First-principles data

* PbTi2SnO6 in P4/mmm: GGA-PBEsol energy of formation -2.32 eV per atom
* monoclinic zirconium trisulfide (ZrS$_{3}$) in P2$_{1}$/m, on the lattice of TiS3: GW (G₀W₀@PBE) (remark: doubtful: the step to a band edge, which was taken from another method's bands, may not hold here) computed smallest direct gap 1.010 eV [expt.: unstrained ZrS3 (ZrSe3 type, P21/m): smallest direct gap = 2.57 eV (single crystal, E perpendicular to b, optical absorption)]
* monoclinic ordered Hf$_{0.5}$Zr$_{0.5}$O$_{2}$ in Pc: GGA-PBEsol lattice constant a 5.053 Å, lattice constant b 5.032 Å, lattice constant c 5.238 Å, density 8.321 g/cm³, mean distance to the nearest neighbour 2.064 Å, β of the conventional cell 90.20 °
* AuAg2In2 in Aea2: GGA-PBE (remark: doubtful: it includes the strain energy of another functional's geometry) energy of formation 0.03 eV per atom
* monoclinic ordered MoS$_{0.75}$Te$_{1.25}$ in Pm, +3% biaxial strain in the (001) plane: PBE+D3(BJ) longest distance from Mo to its first shell of neighbours 2.743 Å, strain normal to the (001) plane -1.365 %
* monoclinic H$_{2}$CdGeO$_{4}$ in Pm, -3% biaxial strain in the (001) plane: GGA-PBEsol longest distance from H to its first shell of neighbours 1.111 Å, strain normal to the (001) plane 2.413 %
* monoclinic ordered Ge$_{0.5}$Si$_{4.5}$C$_{2}$ in Cm, +1% biaxial strain in the (100) plane: r2SCAN meta-GGA volume 14.4 Å³ per atom
* monoclinic magnesium cadmium palladium arsenide (Mg$_{4}$CdPdAs$_{4}$) in Pm: MACE-MPA-0 (machine-learned potential) (remark: without LO-TO splitting) top optical phonon 258 cm⁻¹